Calculated properties

[HSE06] rhombohedral Sc4PdCu2Ga in R-3m, (10-10) slab, 4.0 Å film: calculated band gap = 0.0 eV
[r2SCAN+rVV10] triclinic ordered PdSe0.5Te0.5S in P1: density of states within about 0.4 eV of the Fermi level = 0.202 states/eV per atom
[HSE06] monoclinic Ba4SbBr5 in C2/m, (110) slab, 19.0 Å film: surface energy = 0.3 J/m²
[LDA] tetragonal Ca4CuGa in I422, neutral interstitial O atom (O_i), 24-atom cell: density of states within about 0.4 eV of the Fermi level = 0.832 states/eV per atom
[HSE06] cubic ZrAu2Ga in Fm-3m, (110) slab, 7.0 Å film: work function = 4.4 eV
[PBEsol] Mg5Sc4 in I4/mmm, In substituting for Mg (next to 8 Mg and 4 Sc), 20% In: density of states within about 0.4 eV of the Fermi level = 0.931 states/eV per atom
[PBEsol] Ti3Au4Al in I4/mmm: lowest optical phonon at the zone centre (negative if imaginary) = 46.87 cm⁻¹
[r2SCAN+rVV10] monoclinic Zr2PtGeSi in C2/m: energy of formation = -1.1 eV per atom
[rVV10] Mo3ReS6Se2 in Imm2, V substituting for Mo (next to 6 S), 1 in 6: substitution energy = -1.3 eV
[r2SCAN+D3(BJ)-ATM] triclinic Ag8Cu in P-1, (001) slab, 18.3 Å film (remark: doubtful: it includes the strain energy of another functional's geometry): surface energy = 1.3 J/m²
[HSE06] wurtz-stannite MgCu2SiSe4, Ge at the Si position (GeSi), 1 in 4: lattice constant a = 8.004 Å, lattice constant b = 6.854 Å, lattice constant c = 6.552 Å, mean distance from the doped site to its 4 nearest neighbours = 2.375 Å, change in volume per atom = 0.745 %
[r2SCAN] tetragonal CaAlSi in I41md, Ga at the Si position (GaSi), 1 in 10: density of states within about 0.4 eV of the Fermi level = 0.359 states/eV per atom
[PET-OMat-S (machine-learned potential)] monoclinic ordered AlP0.8Sb0.2 in Cm: elastic Debye temperature = 446.6 K
[r2SCAN] orthorhombic Mg2MnGaN4 in Pmn21, (110) slab, 8.5 Å film: calculated band gap = 0.7 eV
[vdW-DF3-opt2] Y3Mn2Ge7 in Cmmm: density of states within about 0.4 eV of the Fermi level = 0.581 states/eV per atom
[PBEsol] rhombohedral TiCo3 in R-3m, (0001) slab, 12.3 Å film (remark: doubtful): work function = 4.9 eV